Simulation summary

r2SCAN ΔSCF on r2SCAN+rVV10 geometries run on AlN(0001) slab with three F adatoms per four first-layer Al atoms, surface Al atom (bonded to 3 N, and to O of the adsorbate; 1.8 Å below the adsorbate-free surface's top heavy atom; Al-N 1.88 to 1.89 Å, Al-adsorbate O 1.77 Å) beside intact adsorbed acetylacetone (enol), coverage 1.00 per nm² (remark: its lab check passed, but had no case like this; the slab has an unscreened polarization field; the slab's own field lowers the top's lines by roughly 0.55 eV against the substrate's; a bond of the surface opens) finished: core-level Al 2p3/2 binding-energy shift (relative to the substrate's own line) = 0.00 eV, initial-state part of the Al 2p3/2 shift (relative to the substrate's own line) = -0.21 eV